Calculated properties

r2SCAN gives orthorhombic ordered TaMo₀.₅W₀.₅PtAl₅ [Fmm2] (5 GPa) a lattice constant a of 7.352 Å, a lattice constant b of 7.500 Å, a lattice constant c of 17.18 Å, a density of 9.127 g/cm³, a mean distance to the nearest neighbour of 2.632 Å and a mean distance from the Ta site to its 12 nearest neighbours of 2.789 Å.
r2SCAN gives hexagonal NaGeP [P6₃mc] a lattice constant a of 3.642 Å, a lattice constant c of 11.23 Å, a density of 3.260 g/cm³ and a mean distance to the nearest neighbour of 2.595 Å.
r2SCAN gives rhombohedral Nb₄Ta₃C₂N₅ [R3m] a lattice constant a of 3.140 Å, a lattice constant c of 53.74 Å, a density of 10.95 g/cm³, a mean distance to the nearest neighbour of 2.188 Å, a shortest distance from Nb to its first shell of neighbours of 2.175 Å and a longest distance from Nb to its first shell of neighbours of 2.341 Å.
r2SCAN gives tetragonal SnGa₃Zn₄Sr₂ [P4̄m2] a lattice constant a of 4.398 Å, a lattice constant c of 10.95 Å, a density of 5.997 g/cm³, a mean distance to the nearest neighbour of 2.735 Å, a shortest distance from Zn to its first shell of neighbours of 2.507 Å and a longest distance from Zn to its first shell of neighbours of 2.724 Å.
r2SCAN gives tetragonal ordered HfIrCoIn₀.₅Ga₀.₅ [P4̄m2] (-1% (001) biaxial strain) a lattice constant a of 4.528 Å, a lattice constant c of 5.976 Å, a density of 14.15 g/cm³, a mean distance to the nearest neighbour of 2.684 Å, a shortest distance from Ir to its first shell of neighbours of 2.698 Å and a longest distance from Ir to its first shell of neighbours of 3.203 Å.
PBEsol gives Ir a lattice constant a of 3.834 Å, a density of 22.65 g/cm³ and a mean distance to the nearest neighbour of 2.711 Å. Experimentally, Ir (Fm-3m) has a = 3.84 Å (fcc, 298 K) and a density of 22.4 g/cm³ (298 K, rounded value).
r2SCAN gives K2BiSbO4 [C2] a lattice constant a of 7.890 Å, a lattice constant b of 8.101 Å, a lattice constant c of 5.787 Å, a density of 5.193 g/cm³, a mean distance to the nearest neighbour of 2.191 Å and a β of the conventional cell of 125.1 °.
HSE06 predicts that In5As3S3 [Pmm2] (+3.6% biaxial strain in the (010) plane) has a lattice constant a of 4.340 Å, a lattice constant b of 12.37 Å, a lattice constant c of 6.226 Å, a density of 4.447 g/cm³, a mean distance to the nearest neighbour of 2.533 Å and a shortest distance from S to its first shell of neighbours of 2.394 Å.
r2SCAN+D3(BJ) predicts that rhombohedral InBi₃Te₆ [R3m] has a lattice constant a of 4.358 Å, a lattice constant c of 61.98 Å, a density of 7.365 g/cm³ and a mean distance to the nearest neighbour of 3.052 Å.
r2SCAN+rVV10 predicts that monoclinic Si₄H₈N₂S₂ [C2/c] has a lattice constant a of 14.89 Å, a lattice constant b of 4.756 Å, a lattice constant c of 12.74 Å, a density of 1.601 g/cm³, a mean distance to the nearest neighbour of 1.563 Å and a β of the conventional cell of 102.3 °.
PBEsol predicts that tetragonal Pd₃Pt₂ [I4/mmm] has a lattice constant a of 2.754 Å, a lattice constant c of 19.38 Å, a density of 16.03 g/cm³ and a mean distance to the nearest neighbour of 2.746 Å.
r2SCAN gives rhombohedral Ti₂WZr₂C₅ [R3̄m] (ordering with R3̄m symmetry, 0% of pairs unlike) a lattice constant a of 3.171 Å, a lattice constant c of 38.88 Å, a density of 7.684 g/cm³ and a mean distance to the nearest neighbour of 2.219 Å.
r2SCAN gives orthorhombic NiCoRuSi₆ [Imm2] (6 GPa) a lattice constant a of 3.738 Å, a lattice constant b of 5.513 Å, a lattice constant c of 11.35 Å, a density of 5.497 g/cm³, a mean distance to the nearest neighbour of 2.297 Å and a shortest distance from Si to its first shell of neighbours of 2.279 Å.
HSE06+D3 predicts that cubic He [Im3̄m] (1.5 GPa) (remark: doubtful: two programs disagree under rVV10) has a lattice constant a of 2.721 Å, a mean distance to the nearest neighbour of 2.357 Å and a mean distance from the He site to its 8 nearest neighbours of 2.357 Å.
r2SCAN gives SnGe3Pb6 [I-4m2] (+1.5% biaxial strain in the (001) plane) a lattice constant a of 4.665 Å, a lattice constant c of 32.78 Å, a density of 7.355 g/cm³, a mean distance to the nearest neighbour of 2.818 Å, a shortest distance from Sn to its first shell of neighbours of 2.909 Å and a longest distance from Sn to its first shell of neighbours of 2.909 Å.
r2SCAN gives monoclinic In₄BAs₃Sb₂ [Cm] (+1% (001) biaxial strain) a lattice constant a of 14.28 Å, a lattice constant b of 4.273 Å, a lattice constant c of 10.41 Å, a density of 5.620 g/cm³, a mean distance to the nearest neighbour of 2.480 Å and a shortest distance from Sb to its first shell of neighbours of 2.322 Å.